Simulation summary

Crystal	Symmetry	System	Method	Remark	Result	lab value
BaZrWN4	P21/m	-	DFT (r2SCAN)	-	formation energy -1.23 eV/atom	-
zinc-blende vanadium nitride	-	-	DFT (r2SCAN)	-	density 4.89 g/cm³; energy above competing phases 292 meV/atom; cohesive energy 5.79 eV/atom; states at Fermi level 0.97 per eV per atom	VN (Fm-3m): density 6.1 g/cm³ (given as specific gravity), cohesive energy 293 kcal/mol
monoclinic As$_2$ClO$_{10}$Pr$_5$ (001) surface	C2/m, No. 12	-	r²SCAN+rVV10	4f levels left out	ionization potential 5.70 eV	-
MnHfO3	P63cm	-	r²SCAN+U	the magnetic order is undecided	largest atomic moment 4.07 μB; magnetisation 0.32 T; lead of parallel spins over the best other order -68 meV per magnetic atom	-
KSmAg6Sc3NbO12	P312	-	DFT (r2SCAN)	-	density 5.74 g/cm³	-
monoclinic BLa$_2$N$_3$	P2$_1$, No. 4	-	DFT (r2SCAN)	-	formation energy -1.49 eV/atom	-
Pt2Cr3O7	P3	-	DFT (r2SCAN)	-	magnetic moment 0.08 μB/atom	-
monoclinic ordered Zr$_{0.5}$Ti$_{0.5}$S$_3$	Pm, No. 6	-	r²SCAN+rVV10	-	bulk modulus 43 GPa	-
Sr2AlRuO6	Fm-3m	(210) surface	DFT (r2SCAN)	-	surface energy 1.52 J/m2	-
tetragonal O$_4$RuSi	I4$_1$md, No. 109	-	hybrid DFT (HSE06)	-	calculated band gap 1.81 eV	-
monoclinic GeSSe	C2/m, No. 12	-	r²SCAN+rVV10	-	formation energy -0.31 eV/atom	-
cubic BaNaO$_6$TaTi	F$\bar{4}$3m, No. 216	-	hybrid DFT (HSE06)	-	calculated band gap 3.37 eV	-
cubic BaCl$_6$Ni$_2$	Fd$\bar{3}$m, No. 227	-	r²SCAN+U	-	magnetic moment 0.00 μB/atom	-
YPtCrO5	P212121	-	r²SCAN+U	-	largest atomic moment 2.39 μB; magnetisation 0.00 T; lead of parallel spins over the best other order -1 meV per magnetic atom	-
cubic HNi$_3$Sc	Pm$\bar{3}$m, No. 221	-	DFT (PBEsol)	-	formation energy -0.43 eV/atom	-
monoclinic Br$_7$CdLi$_7$Mn$_6$S$_7$	P2/m, No. 10	-	r²SCAN+U+rVV10	-	density 3.96 g/cm³; energy above competing phases 100 meV/atom	-